Simulation summary

We ran ωB97M-V/SMD//B3LYP-D4 with no outer waters and a literature proton hydration energy on the solution-phase equilibrium [CoF4(H2O)2]⁻ ⇄ [CoF4(OH)(H2O)]²⁻ + H⁺ (solvent: water) (remark: this method missed its lab check; the method's mean absolute error on like measurements is 4.1 log units) and found that its pKa value at 25 °C is 10.3 and its standard reaction Gibbs energy at 25 °C is 59.0 kJ/mol.

We ran r2SCAN with a full core hole on an O atom (neighbours Zn at 2.08 Å (which has 4 O), In at 2.11 Å (5 O), In at 2.23 Å (6 O), In at 2.25 Å (5 O)) in a-InZnO (In:Zn = 1:1) (quenched structure 2, no defects, broadening of 1 eV, energy axis shifted so the ZnO peak matches experiment) (remark: such values missed their lab check; a learned potential made the glass) and found that its leading-edge position of the O K-edge XAS at σ_abs = 0.25 Mb is 531.41 eV, its O K-edge XAS centroid (528–548 eV) is 538.20 eV, its oxygen K-edge absorption peak energy (1st of 3 peaks) is 532.8 eV, its hν at the 2nd of 3 O K-edge absorption maxima is 537.2 eV and its oxygen K-edge NEXAFS peak position (3rd peak out of 3) is 542.6 eV.